Computed values

compound	space group	case	functional	remark	result
Hf2Se6Ta	R-3	two-dimensional crystal, thickness of 3 layers	r2SCAN+rVV10	-	vacuum work function 5.0 eV
AsCaP	Pm	-	HISS	-	atomic volume 22 Å³ per atom
Al5As3P2	C2	(100)-oriented surface, film thickness 13.3 Å	r²SCAN	-	ionization potential (IP) 5.1 eV
Sc2Te3	Fddd	(001)-oriented surface, film thickness 12.2 Å	LDA	doubtful: it includes the strain energy of another functional's geometry	surface energy 0.5 J m⁻²
Na2PbMnBr6	R3	neutral Br vacancy (site 1 of 2), 30-atom cell	PBEsol+DMFT	-	long-time d-shell moment in the paramagnet (maximum over sites) 4.869 Bohr magnetons; highest instantaneous on-site magnetic moment of the d electrons 4.882 Bohr magnetons
HfMnO4	P2/c	-	HISS	not the ground state	maximum site-projected spin moment 2.719 Bohr magnetons
ZnSn4	Ccce	(110) surface, 11.3 Å film	PBEsol	-	density of states within about 0.2 eV of the Fermi energy 0.381 states/eV per atom
Ta4Mo4S2Se13I	Cm	-	r2SCAN+D3(BJ)	-	density of states within about 0.4 eV of the Fermi energy 0.411 states/eV per atom
Ag2SbSn	P21/m	-	r²SCAN	-	cell parameter a 6.254 Å; b-axis lattice constant 3.432 Å; c lattice constant 8.585 Å
Ag4S3SeTe4Y4	Cm	-	MACE-MPA-0 (machine-learned potential)	-	atomic volume 27 Å³ per atom
Au3Bi2KRb2	R-3m	neutral gold self-interstitial (Au_i), calculated in a cell of 32 atoms	r²SCAN	-	largest host-atom relaxation distance 0.581 Å
AsGeW	C2/m	(010)-oriented surface, film thickness 6.5 Å	HSE06	-	calculated electronic band gap 0.0 eV
La2Zn4Al3Si	C222	Ga substituting for Zn (site 2 of 3), 1 in 12	r²SCAN	-	cell parameter a 6.075 Å; b-axis lattice constant 6.106 Å; c lattice constant 10.57 Å; mean distance between the dopant and its 4 nearest neighbours 2.592 Å; ΔV/V (per-atom volumes) 0.162 %
Ba4HfO6	R-3c	Sb substituting for Hf, 1 in 4	SOGGA	-	total spin magnetic moment of the cell 1 Bohr magnetons; maximum site-projected spin moment 0.209 Bohr magnetons
AsBr2Ca3Cl	P4/mmm	arsenic-site selenium (Se_As), 1/4 substitution	r²SCAN	-	cell parameter a 5.815 Å; c lattice constant 5.925 Å; mean distance between the dopant and its 6 nearest neighbours 2.989 Å; ΔV/V (per-atom volumes) -0.697 %
Ge3N8Si2Sn	R-3m	neutral silicon monovacancy (V_Si), calculated in a cell of 56 atoms	optB88-vdW	doubtful: the moment doesn't fit the electron count, so bands are partly filled on this k-mesh	calculated largest gap near E_F 1.377 eV; calculated occupied-unoccupied gap 0.000 eV